DFT results

| formula | system | method | remark | result |
|---|---|---|---|---|
| bare GaAs(110) | C atom (in C2H5Zn; bonded to 3 H and C) of reacted ZnEt2 (split into C2H5Zn (on As) and C2H5 (on Ga)), coverage 0.74 per nm² | r2SCAN+rVV10 | other products may be lower | C-H bond distance 1.09 Å; d_C-C 1.53 Å; perpendicular height above the outermost heavy atom of the adsorbate-free substrate 2.6 Å |
| gaseous methoxo(methyl)bis(methylcyclopentadienyl)zirconium (Zr(MeCp)2Me(OMe)) | C atom (bonded to 3 H and O), single molecule in vacuum | r2SCAN+rVV10 | - | C-H bond distance 1.10 Å; C-O bond distance 1.39 Å |